First-principles data

According to DFT (PBEsol), the titanium manganese boride Ti₇MnB₈ in Cm has an average Ti-site bond length (7 nearest neighbors) of 2.341 Å.

At the DFT (PBEsol) level, HfTiO4 in Pm shows an average Ti-site bond length (7 nearest neighbors) of 2.056 Å.